| crystal | system | method | remark | isotropic hyperfine interaction with the indium-115 nucleus [MHz] | smallest-magnitude principal value of the ¹¹⁵In hyperfine tensor [MHz] | principal ¹¹⁵In hyperfine coupling constant of intermediate magnitude [MHz] | ¹¹⁵In hyperfine interaction along the principal axis of strongest coupling [MHz] |
|---|---|---|---|---|---|---|---|
| InGaZnO$_{4}$ in the amorphous state | In atom (neighbours O at 2.08, 2.09, 2.13, 2.26 and 2.27 Å; nearest metal Zn at 3.10 Å; 2.35 Å from the defect) at an O vacancy (charge +1; the missing O was bonded to 3 In and 1 Zn; nearest metals In at 2.1 Å, In at 2.3 Å, In at 2.4 Å, Zn at 2.4 Å and Zn at 3.0 Å) | LAK on r2SCAN geometries | not checked against measurements; a learned potential made the glass; it may ionize in a larger cell; the isotropic part lacks core polarization; this form is never the stable one in HSE06 | 289 | 283 | 285 | 300 |